According to PET-MAD-S 1.6 (machine-learned potential), Sn₄CdSeTe₄ (#107) has a ΔE_f of -0.33 eV atom⁻¹.

At the PBEsol level, LaIr3Si2 (P6/mmm) shows a ΔE_f of -0.93 eV atom⁻¹.

At the r2SCAN level, GaGe₂SbSe₅ (#156) (remark: doubtful: it includes the strain energy of another functional's geometry) shows a ΔE_f of -0.27 eV atom⁻¹.

At the MACE-MPA-0 (machine-learned potential) level, Co₉NbTa₂ (#123) shows a ΔE_f of -0.21 eV atom⁻¹.

According to PBEsol, Mo₃TaN₂ (#12) (remark: doubtful: it includes the strain energy of another functional's geometry) has a ΔE_f of -0.58 eV atom⁻¹.

According to PBE, OsCaO₂S (#123) has a ΔE_f of -1.24 eV atom⁻¹.

At the PBEsol+D3(BJ) level, CSi2O6 (C2) (remark: doubtful: it includes the strain energy of another functional's geometry) shows a ΔE_f of -2.18 eV atom⁻¹.

At the PBE level, NbBiO5 (Cc) shows a ΔE_f of -1.65 eV atom⁻¹.

At the r2SCAN level, Hg₃MgSe₄ (#6) shows a ΔE_f of -0.53 eV atom⁻¹.

According to MACE-MPA-0 (machine-learned potential), Al₂SiO₅ (#63) has a ΔE_f of -3.00 eV atom⁻¹. Experimentally, Al2SiO5 (sillimanite, Pnma) has a formation enthalpy of -2587.8 kJ/mol (298 K).

At the SevenNet-l3i5 (machine-learned potential) level, a sheet of MoS2 shows a ΔE_f of -0.89 eV atom⁻¹.

At the PBEsol level, Ni₄PtCoMn₂ (#25) shows a ΔE_f of -0.10 eV atom⁻¹.

According to PBEsol, SnGe₂SiO₈ (#47) has a ΔE_f of -1.91 eV atom⁻¹.

At the MACE-MPA-0 (machine-learned potential) level, NbLi₃O₈ (#121) shows a ΔE_f of -1.50 eV atom⁻¹.

According to LAK, Co₃Pd (#65) (remark: doubtful: it includes the strain energy of another functional's geometry) has a ΔE_f of 0.13 eV atom⁻¹.

According to LAK, Na2Bi2Se3S (Imm2) (remark: doubtful: it includes the strain energy of another functional's geometry) has a ΔE_f of -0.74 eV atom⁻¹.

At the r2SCAN level, GeSi₂C₃ (#186) shows a ΔE_f of -0.12 eV atom⁻¹.

At the PBE level, AlScLa₂O₆ (#148) shows a ΔE_f of -3.41 eV atom⁻¹.

At the PBE+D3(BJ) level, Ti₄Se₅Te₃ (#6) shows a ΔE_f of -0.83 eV atom⁻¹.

According to PBE, Al₅Cu₂NiRh₂ (#12) (remark: doubtful: it includes the strain energy of another functional's geometry) has a ΔE_f of -0.57 eV atom⁻¹.

At the SevenNet-l3i5 (machine-learned potential) level, AlScY₆N₈ (#12) shows a ΔE_f of -1.58 eV atom⁻¹.

At the PBE level, K4SnS4 (P-43m) shows a ΔE_f of -0.95 eV atom⁻¹.

At the PBE level, Pt7CoGeSn3 (Pm) shows a ΔE_f of -0.27 eV atom⁻¹.

According to PBEsol, PbB₂SnO₆ (#148) has a ΔE_f of -2.04 eV atom⁻¹.

According to MACE-MPA-0 (machine-learned potential), CsRbAgSbCl6 (F-43m) has a ΔE_f of -1.40 eV atom⁻¹.

According to PET-OMat-S (machine-learned potential), InBP₂ (#164) (remark: doubtful: it includes the strain energy of another functional's geometry) has a ΔE_f of 0.30 eV atom⁻¹.

At the r2SCAN level, palladium(II) selenide (#225) (remark: doubtful: it includes the strain energy of another functional's geometry) shows a ΔE_f of -0.25 eV atom⁻¹.

According to PET-OMAD-S (machine-learned potential), Sn₂GeN₄ (#11) has a ΔE_f of 0.10 eV atom⁻¹.

According to LDA, GeSSe (#156) has a ΔE_f of -0.25 eV atom⁻¹.

According to PBEsol, Pd₂Pt₂GeSi₃ (#6) (remark: doubtful: it includes the strain energy of another functional's geometry) has a ΔE_f of -0.62 eV atom⁻¹.

At the PBE level, NbVCN (#156) shows a ΔE_f of -0.74 eV atom⁻¹.

According to PBE, NaScSi2O6 (C2/c) has a ΔE_f of -2.88 eV atom⁻¹.